Rh4GaAs (Pmc2_1) by r2SCAN → minimum Rh–As interatomic distance 2.44 Å, minimum Rh–Ga interatomic distance 2.49 Å
Sr5Ca2 (C2/m) by r2SCAN → electric field gradient Vzz at Ca -0.20 ×10²¹ V/m², η of the EFG at Ca 0.71, absolute value of the nuclear quadrupole coupling constant of calcium 0.202 MHz, highest-frequency Ca NQR line 0.041 MHz